First-principles data

compound	case	functional	remark	result
extra Ba atom in organosilicate glass (SiCOH) with one methyl group to each Si	charge state q = +2, lowest-energy site per supercell, averaged over supercells	r2SCAN	the glass is a bond-switching model	q_Bader(Ba) 1.70 e; net magnetic moment (spin) 0 Bohr magnetons
Si (001) (2×1 phase, H-capped elsewhere)	band of the Si-Cl stretch of Cl bonded to Si (the lower in wavenumber of 2 such; 2 modes per cell) at the reacting site after the step SiH2Cl2(g) → SiH2Cl* + Cl* (at the two atoms of one dimer (bare Si and bare C)), cell area 2.4 nm²	PBEsol	the product may have lower forms; less sure, as it couples to atoms that were held	harmonic band position averaged over modes with intensities as weights 512 cm^-1